DFT results

[HSE06] 3R-YCuO2, temperature: 300: HSE06 BTE lattice thermal conductivity κ_L in the best-conducting direction at 300 K = 36.98 W/(m K), average lattice thermal conductivity without isotope scattering at 300 K from the Boltzmann transport equation using HSE06 = 28.04 W/(m K), HSE06-BTE ratio of four-phonon to total scattering for heat-conducting modes at T = 300 K = 9.3 %, mean free path above which phonons carry half of the heat at 300 K (Boltzmann transport, HSE06) = 198.8 nm, κ_ph(300 K) along a from HSE06 Boltzmann transport calculations = 22.82 W/(m K), κ_L along b at 300 K (BTE, HSE06) = 22.82 W/(m K)
[r²SCAN+rVV10] KVCl6 (C2/c), (133) slab: surface energy σ = 0.19 J/m^2
[full matrix elements in PBEsol, on HSE06's bands] B3 beryllium telluride, carriers: both: mobility of electrons from a full-matrix-element calculation = 430 cm2/V·s, hole mobility μ_h (full matrix elements) = 570 cm2/V·s
[r²SCAN] K2IrTaO6 (Fm-3m): net spin moment = 0.20 μB/atom